Formula, Symmetry, Functional, Remark, Conduction-band effective mass [m0]
SnTeS4, C2/m, r²SCAN+D3(BJ), doubtful, 0.48
PbCdOCl2, P2_1/c, r²SCAN, -, 0.76
MgAs2P2, P2_1/c, r²SCAN+rVV10, -, 0.37
Sr2Y2Au2SeS5, Pm, GGA-PBEsol, -, 0.45
CsRbK2PdPtTe4, P1, r²SCAN, doubtful, 0.55
LuOH, R-3m, HSE, -, 0.70
ZnSiO3, Ibam, r²SCAN, "doubtful: the cells may differ in a second way, such as a distortion that only some of them made, so their differences needn't come from the stated change", 0.47
CsMnBiCl6, P312, r²SCAN, -, 1.27
MgPb3S2Se2, R-3m, AM05, -, 0.24
BaSrAl4S4Se4, C222, GGA-PBEsol, doubtful: the result may have an error that comes from the set-up or the analysis, 0.41
Ga2Al3PSb2As2, C2, r²SCAN, -, 0.15
CaMgZn2Se4, Amm2, r²SCAN, -, 0.20